- Ta solute at the Σ17 (530)[001] symmetrical tilt GB in bcc Mo, most stable site, solute coverage of 1 atom per 0.87 nm²: r2SCAN d_min(Ta-Mo) at the Ta solute 2.71 Å, atoms-in-molecules (AIM) charge of the Ta solute atom 0.68 e, Voronoi cell volume of the Ta solute 18.1 Å³